DFT results

GGA-PBEsol gives a neutral aluminum vacancy in Zn3Al (I4/mmm, No. 139) (Zn-rich case, periodic cell with 32 atoms) a defect formation energy of 0.66 eV.
DFT-LDA gives a neutral copper vacancy in AgCuSnTe3 (P21/m, No. 11) (24-atom cell, chemical potentials of the pure elements) (remark: doubtful: it includes the strain energy of another functional's geometry) a defect formation energy of 0.61 eV.
GGA-PBEsol gives a neutral Kr interstitial in Au4In (C2/m) (30-atom cell, In-rich) a defect formation energy of 6.33 eV.
optB88-vdW gives a neutral scandium vacancy (site 2 of 2) in Sc2In3Ga3N8 (Cm, No. 8) (32-atom cell, chemical potentials of the pure elements) (remark: doubtful: it includes the strain energy of another functional's geometry) a defect formation energy of 9.43 eV.
GGA-PBEsol gives a neutral palladium vacancy in Y3PtPd2In3 (P31m, No. 157) (27-atom cell, chemical potentials of the pure elements) a defect formation energy of 2.25 eV.
GGA-PBEsol gives neutral interstitial cobalt in CaCoOS (Cmc21, No. 36) (32-atom cell, chemical potentials of the pure elements) a defect formation energy of 1.78 eV.
HSE gives a neutral chromium antisite on the molybdenum site (next to 2 Cr, 8 Ir and 2 Mo) in Mo2CrIr5 (Amm2, No. 38) (32-atom cell, chemical potentials of the pure elements) (remark: doubtful: it includes the strain energy of another functional's geometry) a defect formation energy of 1.62 eV.
DFT-LDA gives a neutral sulfur vacancy (next to 3 Cd and 1 Mg) in Mg2Cd2S3Te (R3m, No. 160) (32-atom cell, chemical potentials of the pure elements) (remark: doubtful: it includes the strain energy of another functional's geometry) a defect formation energy of 3.56 eV.
GGA-PBEsol gives neutral interstitial oxygen in CaV4O8 (P1, No. 1) (26-atom cell, chemical potentials of the pure elements) (remark: doubtful: the cells may differ in a second way, such as a distortion that only some of them made, so their differences needn't come from the stated change) a defect formation energy of -1.99 eV.
r²SCAN gives a neutral molybdenum antisite on the tantalum site (site 1 of 2) in ZrTa2MoS8 (Pmm2, No. 25) (24-atom cell, chemical potentials of the pure elements) (remark: doubtful: it includes the strain energy of another functional's geometry) a defect formation energy of 0.94 eV.
HSE predicts that a neutral W vacancy (site 1 of 2) in W2TiVO8 (Imm2) (36-atom cell, from the pure elements) (remark: doubtful: it includes the strain energy of another functional's geometry) has a defect formation energy of -1.90 eV.
optB88-vdW predicts that a neutral barium vacancy (site 2 of 2) in Ba3ScBi2O9 (P-3m1, No. 164) (30-atom cell, chemical potentials of the pure elements) (remark: doubtful: it includes the strain energy of another functional's geometry) has a defect formation energy of 7.43 eV.
GGA-PBEsol predicts that a neutral iridium vacancy (next to 10 Ir and 2 Zr) in ZrIr7 (Fm-3m, No. 225) (Ir-rich case, periodic cell with 32 atoms) (remark: doubtful) has a defect formation energy of 2.27 eV.
GGA-PBEsol gives neutral interstitial cadmium in Mg2CdZn5O8 (R3m, No. 160) (48-atom cell, chemical potentials of the pure elements) a defect formation energy of 3.18 eV.
r²SCAN+SOC gives a neutral lanthanum vacancy in La3Y3ScSe8 (R-3m, No. 166) (30-atom cell, chemical potentials of the pure elements) (remark: doubtful: it includes the strain energy of another functional's geometry) a defect formation energy of 1.68 eV.
r²SCAN predicts that neutral interstitial gallium in GaAlPSb (P-4m2, No. 115) (32-atom cell, chemical potentials of the pure elements) has a defect formation energy of 2.39 eV.
SevenNet-l3i5 (machine-learned potential) predicts that a neutral Se vacancy in Au3VSe4 (P-43m) (32-atom cell, from the pure elements) has a defect formation energy of 1.20 eV.
r²SCAN gives a neutral barium vacancy in BaSb2P (C2/m, No. 12) (32-atom cell, chemical potentials of the pure elements) a defect formation energy of 4.32 eV.
GGA-PBEsol predicts that neutral oxygen in an interstitial position in Cs2InCrBr6 (Fm-3m, No. 225) (30-atom cell, chemical potentials of the pure elements) (remark: not the ground state) has a defect formation energy of -0.13 eV.
vdW-DF3-opt2 gives a neutral phosphorus vacancy (3-fold site) in Ca3Cu2Zn2P4 (P-3m1, No. 164) (33-atom cell, chemical potentials of the pure elements) (remark: doubtful: it includes the strain energy of another functional's geometry) a defect formation energy of 4.09 eV.
HSE gives a neutral barium vacancy (10-fold site) in Ba2GaSnAs (P-1, No. 2) (30-atom cell, chemical potentials of the pure elements) (remark: doubtful: it includes the strain energy of another functional's geometry) a defect formation energy of 4.38 eV.
HSE predicts that a neutral Ca vacancy in Ca2LaAlN (P4/mmm) (30-atom cell, from the pure elements) (remark: doubtful: it includes the strain energy of another functional's geometry) has a defect formation energy of 2.51 eV.
GGA-PBEsol gives a neutral silicon vacancy (site 2 of 3) in NbTi3Si3Ge (Pm, No. 6) (32-atom cell, chemical potentials of the pure elements) a defect formation energy of 2.39 eV.
GGA-PBEsol predicts that a neutral Ni vacancy in ZrTi2NiSi4 (Pm) (32-atom cell, from the pure elements) has a defect formation energy of 1.35 eV.
DFT-LDA gives a neutral aluminum vacancy (site 7 of 8) in Ti3CuAl8 (Imm2, No. 44) (24-atom cell, chemical potentials of the pure elements) (remark: doubtful: it includes the strain energy of another functional's geometry) a defect formation energy of 2.21 eV.
rev-vdW-DF2 gives a neutral Ti-on-Nb antisite in HfTi2NbN4 (P4mm) (32-atom cell, from the pure elements) (remark: doubtful: it includes the strain energy of another functional's geometry) a defect formation energy of -1.54 eV.
HSE gives a neutral Ag vacancy in Sc2IrAg (Fm-3m) (32-atom cell, from the pure elements) (remark: doubtful: it includes the strain energy of another functional's geometry) a defect formation energy of 0.42 eV.
r²SCAN+rVV10 predicts that a neutral iridium antisite on the scandium site in Sc2IrInO8 (Cmmm, No. 65) (24-atom cell, chemical potentials of the pure elements) has a defect formation energy of 6.32 eV.
HSE gives a neutral germanium antisite on the aluminum site in Y3NiAl3Ge2 (P31m, No. 157) (27-atom cell, chemical potentials of the pure elements) (remark: doubtful: it includes the strain energy of another functional's geometry) a defect formation energy of 0.34 eV.
PET-OMat-S (machine-learned potential) predicts that a neutral nickel vacancy in NiCu2Si (I-4m2, No. 119) (32-atom cell, chemical potentials of the pure elements) has a defect formation energy of 1.08 eV.
HSE gives a neutral francium vacancy in FrAsH (C2/m, No. 12) (36-atom cell, chemical potentials of the pure elements) (remark: doubtful: it includes the strain energy of another functional's geometry) a defect formation energy of 1.56 eV.
PET-OMat-S (machine-learned potential) predicts that a neutral Se-on-S antisite (site 3 of 3) in Pb8S7Se (Cmmm) (32-atom cell, from the pure elements) has a defect formation energy of 0.03 eV.